the Cu2InS2Se (010) surface (Cc) (17.4 Å film) was studied in DFT-r2SCAN, where its ⟨d_NN⟩ equals 2.306 Å, its slab thickness d between the centres of the outermost atoms equals 15.89 Å and its closest atom–atom distance equals 2.192 Å. A thin film exposing the (110) face of Pt5Rh4 (about 12 Å thick ({100} on the underlying cubic axes), with Ir for the outermost Pt) was studied in DFT-PBEsol, where its ⟨d_NN⟩ equals 2.642 Å, its separation of the outermost nuclei along the surface normal equals 9.511 Å and its substituent–host nearest-neighbor distance in the film equals 2.585 Å. Within DFT-r2SCAN, the Al2AuTi3 (100) surface (Cmmm) (7.8 Å film) is found to have a ⟨d_NN⟩ of 2.699 Å, a slab thickness d between the centres of the outermost atoms of 5.895 Å and a closest atom–atom distance of 2.656 Å. Within DFT-r2SCAN, the AgAuPt2Sc4 (11-20) surface (R-3m) (11.7 Å film) is found to have a ⟨d_NN⟩ of 2.772 Å, a slab thickness d between the centres of the outermost atoms of 9.502 Å and a closest atom–atom distance of 2.625 Å. the Cu7Pt5 (010) surface (C2/m) (8.1 Å film) was studied in DFT-r2SCAN, where its ⟨d_NN⟩ equals 2.553 Å, its slab thickness d between the centres of the outermost atoms equals 6.621 Å and its closest atom–atom distance equals 2.507 Å. Within DFT-r2SCAN, the FeTa4Zn (101) surface (P4/mcc) (5.8 Å film) is found to have a ⟨d_NN⟩ of 2.477 Å, a slab thickness d between the centres of the outermost atoms of 4.416 Å and a closest atom–atom distance of 2.321 Å. the hafnium diantimonide (101) surface (I4/mcm) (6.8 Å film) was studied in DFT-r2SCAN, where its ⟨d_NN⟩ equals 2.837 Å, its slab thickness d between the centres of the outermost atoms equals 5.700 Å and its closest atom–atom distance equals 2.795 Å. Within DFT-PBEsol, the (110) surface of NiAlS2 (I-42d) (5.5 Å film) is found to have a ⟨d_NN⟩ of 2.207 Å, a slab thickness d between the centres of the outermost atoms of 4.301 Å and a closest atom–atom distance of 2.151 Å. Within DFT-r2SCAN, the (110) surface of Nb2Ru3Al (P4/mmm) (4.4 Å film) is found to have a ⟨d_NN⟩ of 2.547 Å, a slab thickness d between the centres of the outermost atoms of 2.263 Å and a closest atom–atom distance of 2.513 Å. Within DFT-r2SCAN, the Ge6Ni6Y (10-11) surface (P6/mmm) (3.8 Å film) is found to have a ⟨d_NN⟩ of 2.354 Å, a slab thickness d between the centres of the outermost atoms of 3.557 Å and a closest atom–atom distance of 2.303 Å. Within DFT-HSE06, the (001) surface of RuSeTe (P21/c) (12.3 Å film) is found to have a ⟨d_NN⟩ of 2.481 Å, a slab thickness d between the centres of the outermost atoms of 10.52 Å and a closest atom–atom distance of 2.361 Å. the Au2BaGaMg (100) surface (I-4m2) (6.6 Å film) was studied in DFT-r2SCAN, where its ⟨d_NN⟩ equals 2.803 Å, its slab thickness d between the centres of the outermost atoms equals 4.363 Å and its closest atom–atom distance equals 2.628 Å. The (100) surface of TiAg4 (I4/m) (6.4 Å film) was studied in DFT-r2SCAN, where its ⟨d_NN⟩ equals 2.815 Å, its slab thickness d between the centres of the outermost atoms equals 5.718 Å and its closest atom–atom distance equals 2.799 Å. Within DFT-HSE06, the (100) surface of GaI2 (C2) (8.2 Å film) is found to have a ⟨d_NN⟩ of 2.634 Å, a slab thickness d between the centres of the outermost atoms of 7.747 Å and a closest atom–atom distance of 2.507 Å. the Fe2O6SrZr (110) surface (Pmn2_1) (8.8 Å film) was studied in DFT-PBEsol (remark: not the ground state), where its ⟨d_NN⟩ equals 1.935 Å, its slab thickness d between the centres of the outermost atoms equals 8.493 Å and its closest atom–atom distance equals 1.806 Å. Within DFT-r2SCAN, the Al4CuPt (100) surface (C2/m) (20.2 Å film) is found to have a ⟨d_NN⟩ of 2.488 Å, a slab thickness d between the centres of the outermost atoms of 18.05 Å and a closest atom–atom distance of 2.439 Å. Within DFT-r2SCAN, the NbPd (100) surface (C2/m) (9.1 Å film) is found to have a ⟨d_NN⟩ of 2.682 Å, a slab thickness d between the centres of the outermost atoms of 6.733 Å and a closest atom–atom distance of 2.676 Å. the BaSeTe (010) surface (Imm2) (11.0 Å film) was studied in DFT-r2SCAN, where its ⟨d_NN⟩ equals 2.946 Å, its slab thickness d between the centres of the outermost atoms equals 8.608 Å and its closest atom–atom distance equals 2.598 Å. The (11-20) surface of ZnReF6 (R-3) (12.9 Å film) was studied in DFT-r2SCAN, where its ⟨d_NN⟩ equals 1.944 Å, its slab thickness d between the centres of the outermost atoms equals 12.01 Å and its closest atom–atom distance equals 1.895 Å. Within DFT-PBEsol, the CoGaMnPt (110) surface (F-43m) (4.2 Å film) is found to have a ⟨d_NN⟩ of 2.492 Å, a slab thickness d between the centres of the outermost atoms of 2.408 Å and a closest atom–atom distance of 2.453 Å. the ordered In0.8Al0.2P0.8Sb0.2 (11-20) surface (Cm) (8.4 Å film) was studied in DFT-r2SCAN, where its ⟨d_NN⟩ equals 2.507 Å, its slab thickness d between the centres of the outermost atoms equals 7.818 Å and its closest atom–atom distance equals 2.320 Å. the B6MgSc2 (10-10) surface (P6/mmm) (4.7 Å film) was studied in DFT-r2SCAN, where its ⟨d_NN⟩ equals 1.939 Å, its slab thickness d between the centres of the outermost atoms equals 3.289 Å and its closest atom–atom distance equals 1.617 Å. Within DFT-r2SCAN, the Ag2Pt (100) surface (P2/m) (6.9 Å film) is found to have a ⟨d_NN⟩ of 2.783 Å, a slab thickness d between the centres of the outermost atoms of 5.008 Å and a closest atom–atom distance of 2.690 Å. the CCoZr (10-10) surface (P-62m) (5.1 Å film) was studied in DFT-r2SCAN, where its ⟨d_NN⟩ equals 2.175 Å, its slab thickness d between the centres of the outermost atoms equals 4.186 Å and its closest atom–atom distance equals 2.076 Å. A 2D form of Te2V3 (I4/mmm) (3 layers) was studied in r²SCAN+D3(BJ), where its ⟨d_NN⟩ equals 2.660 Å, its separation of the outermost nuclei along the surface normal equals 23.30 Å and its average interlayer spacing equals 8.857 Å. the In2La2NiPt3 (11-20) surface (P3m1) (9.1 Å film) was studied in DFT-r2SCAN, where its ⟨d_NN⟩ equals 2.736 Å, its slab thickness d between the centres of the outermost atoms equals 6.959 Å and its closest atom–atom distance equals 2.575 Å. Within DFT-r2SCAN, the (110) surface of Cs3BP2 (C2/c) (13.2 Å film) is found to have a ⟨d_NN⟩ of 2.601 Å, a slab thickness d between the centres of the outermost atoms of 11.54 Å and a closest atom–atom distance of 1.765 Å. the AuBaScSe3 (010) surface (P2_1/m) (6.1 Å film) was studied in DFT-HSE06, where its ⟨d_NN⟩ equals 2.633 Å, its slab thickness d between the centres of the outermost atoms equals 5.119 Å and its closest atom–atom distance equals 2.456 Å. the CGaTi2 MAX phase (10-10) surface (P6_3/mmc) (5.3 Å film) was studied in DFT-r2SCAN, where its ⟨d_NN⟩ equals 2.218 Å, its slab thickness d between the centres of the outermost atoms equals 5.316 Å and its closest atom–atom distance equals 2.028 Å. The (100) surface of RuSn2 (I4/mcm) (6.4 Å film) was studied in DFT-r2SCAN, where its ⟨d_NN⟩ equals 2.646 Å, its slab thickness d between the centres of the outermost atoms equals 4.512 Å and its closest atom–atom distance equals 2.630 Å. Within DFT-HSE06, the cadmium monosulfide (010) surface (Pmmn) (12.7 Å film) is found to have a ⟨d_NN⟩ of 2.518 Å, a slab thickness d between the centres of the outermost atoms of 10.65 Å and a closest atom–atom distance of 2.468 Å. Within DFT-r2SCAN, the CoW2 (101) surface (I4/mcm) (9.2 Å film) is found to have a ⟨d_NN⟩ of 2.449 Å, a slab thickness d between the centres of the outermost atoms of 7.668 Å and a closest atom–atom distance of 2.349 Å.